N12 predicts that Ni4Pt8Ta3V (space group No. 23) (remark: doubtful: it includes the strain energy of another functional's geometry) has a TaPt2Ni–VPt2Ni mixing energy (I-4m2 endmembers as reference) of 3.893 meV/atom.